Computed values

We ran PBEsol on the (0 1 0) facet of Ta2AsP (Imm2) (10.2 Å slab) and found that its mean distance to the nearest neighbour is 2.512 Å, its distance between the film's outermost nuclei is 8.841 Å and its shortest distance between two atoms is 2.459 Å.
We ran LDA on the (0 1 0) facet of titanium dioxide (Pnma) (7.4 Å slab) and found that its mean distance to the nearest neighbour is 1.798 Å, its distance between the film's outermost nuclei is 5.984 Å and its shortest distance between two atoms is 1.792 Å.